Simulation summary

Compound  Space group  System  Theory  Result
LuAP  P6$_{3}$/mmc, No. 194  -  SCAN  electron effective mass 0.37 mₑ
GaAlN$_{2}$  R3m, No. 160  +3% biaxial strain in the (11-20) plane, other dimensions held  DFT-PBEsol  lowest Γ-point phonon frequency excluding acoustic modes (imaginary reported as negative) 176.9 cm⁻¹